Calculated properties

glassy InGaZnO4, Zn atom (bonded to 5 O; to 4 O without the defect; 2.65 Å from the defect) at interstitial H (charge -1; as a hydroxyl; nearest metals Zn at 2.1 Å, Ga at 2.4 Å, In at 2.5 Å, Zn at 2.6 Å and Zn at 2.7 Å) by LAK on r2SCAN geometries (remark: such values missed their lab check; a learned potential made the glass; metals trap two of the electrons, and in HSE06 such forms are almost never as stable as charge +1; includes a lasting rearrangement of the glass) => quadrupole coupling C_Q of ⁶⁷Zn -15.6 MHz